Within MACE-MPA-0 (machine-learned potential), Hg2SeTe (P-4m2) (-3% uniaxial strain along [001]) (remark: without LO-TO splitting) is found to have a maximum zone-center phonon frequency (no LO-TO splitting) of 129 1/cm.
CoV₂ (Fm-3m) was studied in PBEsol (remark: without LO-TO splitting), where its maximum zone-center phonon frequency (no LO-TO splitting) equals 247 1/cm.